initially bare Cu(100), after adsorbing 11.8 H per nm², removal of one surface atom as Cu(g), 1.01 nm² cell | RPBE//r2SCAN+rVV10 (remark: not checked against measurements; an upper bound) | removal energy (at the easiest site found, with any ligands taken from the surface): 3.27 eV
initially bare Si0.5Ge0.5(100), with buckled dimers (p(2×2)), after adsorbing 0.8 HCl per nm², removal of one surface atom as SiCl(g), cell area 1.23 nm² | r2SCAN+rVV10 (remark: not checked against measurements; an upper bound; one random arrangement of the alloy) | removal energy (at the easiest site found, with any ligands taken from the surface): 5.66 eV
fluorinated α-Al2O3(0001), with 15.3 bridging F per nm², after adsorbing 5.8 HF per nm², removal of one surface atom as AlF3(g), 1.37 nm² cell | rev-vdW-DF2//r2SCAN+rVV10 (remark: not checked against measurements; a rebuilt layer, which a real surface needn't reach; an upper bound) | removal energy (at the easiest site found, with any ligands taken from the surface): 2.70 eV
rearranged OH-terminated amorphous Ta2O5 after adsorption of 3.1 HF/nm², removal of one surface atom as H2O(g), cell area 1.27 nm² | RPBE//r2SCAN+rVV10 (remark: not checked against measurements; an upper bound; one patch of a glass that a learned potential made) | removal energy (at the easiest site found, with any ligands taken from the surface): 0.59 eV
TiN (100) surface, bare before adsorption, with 8.4 × 10¹⁴ Br atoms/cm² adsorbed, removal of one surface atom as TiBr4(g), cell area 0.71 nm² | RPBE//r2SCAN+rVV10 (remark: not checked against measurements; an upper bound) | removal energy (at the easiest site found, with any ligands taken from the surface): -0.13 eV
initially bare MgO(100), after adsorbing 8.5 HF per nm², removal of one surface atom as MgF2(g), 1.41 nm² cell | RPBE//r2SCAN+rVV10 (remark: not checked against measurements; a rebuilt layer, which a real surface needn't reach; an upper bound) | removal energy (at the easiest site found, with any ligands taken from the surface): 4.16 eV
initially bare cubic TaN(100), after replacing 2.6 N per nm² by O, removal of one surface atom as TaO2(g), cell area 0.77 nm² | rev-vdW-DF2//r2SCAN+rVV10 (remark: not checked against measurements; a rebuilt layer, which a real surface needn't reach; an upper bound; r2SCAN+rVV10's magnetism here may be an artefact; the starting surface has a lower form) | removal energy (at the easiest site found, with any ligands taken from the surface): 6.42 eV
HCl-dosed hydroxylated m-HfO2(001), 7.6 bridging OH/nm² before dosing and 7.6 HCl/nm² adsorbed, removal of one surface atom as H2O(g), cell area 1.05 nm² | r2SCAN+rVV10 (remark: not checked against measurements; an upper bound) | removal energy (at the easiest site found, with any ligands taken from the surface): 1.77 eV
rearranged form of amorphous InGaZnO4 with OH, after adsorbing 0.9 HF per nm², removal of one surface atom as H2O(g), 1.16 nm² cell | r2SCAN+rVV10 (remark: not checked against measurements; an upper bound; one patch of a glass that a learned potential made) | removal energy (at the easiest site found, with any ligands taken from the surface): 1.88 eV
clean (10-10) surface of AlN following HCl adsorption to a coverage of 6.5 molecules/nm², removal of one surface atom as AlCl3(g), cell area 0.93 nm² | RPBE//r2SCAN+rVV10 (remark: not checked against measurements; an upper bound) | removal energy (at the easiest site found, with any ligands taken from the surface): 4.21 eV
β-Si3N4(0001) with 6.0 F and 6.0 NH per nm², after adsorbing 1.3 HF per nm², removal of one surface atom as SiF4(g), 1.50 nm² cell | r2SCAN+rVV10 (remark: not checked against measurements; a rebuilt layer, which a real surface needn't reach; an upper bound) | removal energy (at the easiest site found, with any ligands taken from the surface): 4.55 eV
initially clean Si(100)-p(2×2) with buckled dimers after adsorption of 6.8 H atoms per nm², removal of one surface atom as SiH(g), cell area 1.18 nm² | HSE06//r2SCAN+rVV10 (remark: not checked against measurements; an upper bound) | removal energy (at the easiest site found, with any ligands taken from the surface): 6.86 eV
monolayer MoS2, after replacing 5.7 S per nm² by Cl, removal of one surface atom as MoCl5(g), 1.40 nm² cell | RPBE//r2SCAN+rVV10 (remark: not checked against measurements; a rebuilt layer, which a real surface needn't reach; an upper bound; its electronic state is in doubt) | removal energy (at the easiest site found, with any ligands taken from the surface): 7.05 eV
initially bare wurtzite ZnO(10-10), after adsorbing 11.9 H per nm², removal of one surface atom as H2O(g), 1.34 nm² cell | rev-vdW-DF2//r2SCAN+rVV10 (remark: not checked against measurements; an upper bound) | removal energy (at the easiest site found, with any ligands taken from the surface): 1.40 eV
fluorinated bixbyite In2O3(111) slab with 3.4 F_bridge per nm² plus 3.4 adsorbed HF per nm², removal of one surface atom as H2O(g), cell area 1.78 nm² | HSE06//r2SCAN+rVV10 (remark: not checked against measurements; a rebuilt layer, which a real surface needn't reach; an upper bound) | removal energy (at the easiest site found, with any ligands taken from the surface): 1.19 eV
4H-SiC(0001), with one H on each top Si atom, after adsorbing 1.0 HF per nm², removal of one surface atom as SiF(g), 0.98 nm² cell | rev-vdW-DF2//r2SCAN+rVV10 (remark: not checked against measurements; a rebuilt layer, which a real surface needn't reach; an upper bound; on the hexagonally stacked one of this polytype's two terraces) | removal energy (at the easiest site found, with any ligands taken from the surface): 9.35 eV
initially clean Ge(100)-p(2×2) with buckled dimers after adsorption of 9.4 O atoms per nm², removal of one surface atom as GeO(g), cell area 1.28 nm² | HSE06//r2SCAN+rVV10 (remark: not checked against measurements; a rebuilt layer, which a real surface needn't reach; an upper bound) | removal energy (at the easiest site found, with any ligands taken from the surface): 3.12 eV
NiAl (110) surface, bare before adsorption, with 26.0 × 10¹⁴ O atoms/cm² adsorbed, removal of one surface atom as Ni(g), cell area 0.92 nm² | r2SCAN+rVV10 (remark: not checked against measurements; a rebuilt layer, which a real surface needn't reach; an upper bound) | removal energy (at the easiest site found, with any ligands taken from the surface): 5.95 eV
initially clean Mo(110) after adsorption of 14.3 Cl atoms per nm², removal of one surface atom as MoCl4(g), cell area 0.84 nm² | r2SCAN+rVV10 (remark: not checked against measurements; a rebuilt layer, which a real surface needn't reach; an upper bound) | removal energy (at the easiest site found, with any ligands taken from the surface): -0.03 eV
initially bare Al(110), after adsorbing 13.3 S per nm², removal of one surface atom as Al(g), 0.90 nm² cell | rev-vdW-DF2//r2SCAN+rVV10 (remark: not checked against measurements; a rebuilt layer, which a real surface needn't reach; an upper bound) | removal energy (at the easiest site found, with any ligands taken from the surface): 4.05 eV
initially pristine α-quartz SiO2(0001) siloxane surface in which 3.5 oxygen atoms per nm² have each been exchanged for 2 Cl, removal of one surface atom as SiCl4(g), cell area 1.44 nm² | RPBE//r2SCAN+rVV10 (remark: not checked against measurements; a rebuilt layer, which a real surface needn't reach; an upper bound) | removal energy (at the easiest site found, with any ligands taken from the surface): 2.86 eV
initially bare (110) surface of rutile TiO2 after exchanging 3.5 oxygen atoms per square nanometer for 2 chlorine atoms apiece, removal of one surface atom as TiCl4(g), cell area 1.15 nm² | RPBE//r2SCAN+rVV10 (remark: not checked against measurements; an upper bound; sensitive to the slab's thickness) | removal energy (at the easiest site found, with any ligands taken from the surface): -0.49 eV
initially clean Rh(100) after adsorption of 27.9 O atoms per nm², removal of one surface atom as RhO2(g), cell area 1.15 nm² | r2SCAN+rVV10 (remark: not checked against measurements; a rebuilt layer, which a real surface needn't reach; an upper bound; its electronic state is in doubt) | removal energy (at the easiest site found, with any ligands taken from the surface): 7.39 eV
rearranged form of fluorinated β-Ga2O3(010), with terminal F and bridging F, after replacing 4.4 O per nm² by 2 F each, removal of one surface atom as GaF3(g), 1.37 nm² cell | r2SCAN+rVV10 (remark: not checked against measurements; a rebuilt layer, which a real surface needn't reach; an upper bound) | removal energy (at the easiest site found, with any ligands taken from the surface): 4.17 eV